Calculated properties

When an O atom (in a molecule with no bond to the surface; bonded to C; accepting 2 H bonds from O) of intact adsorbed butanal on α-cristobalite SiO2 (101) with silanol number αOH = 4.9 nm⁻² (single silanols) (θ = 0.61 nm⁻²) is calculated with r2SCAN on r2SCAN+rVV10 geometries (remark: at best metastable, as a reacted form is lower), the Bader effective charge of oxygen in the ground state is -1.19 e, the Bader charge on O in the core-hole state, including the charge of the hole is -0.68 e and the extra electrons in the adsorbate's Bader volumes with the core hole relative to the ground state (overestimate of charge transfer) is 0.11.